We ran r²SCAN on bismuth diffusing along a symmetric Σ3 (111)[1-10] tilt boundary in FCC copper (remark: this method missed its lab check) and found that its vacancy-mediated migration barrier of substitutional Bi on Cu sites along [1-10], as an Bi–vacancy pair is 0.89 eV and its vacancy-mediated migration barrier of substitutional Bi on Cu sites along [11-2], as an Bi–vacancy pair is 0.89 eV.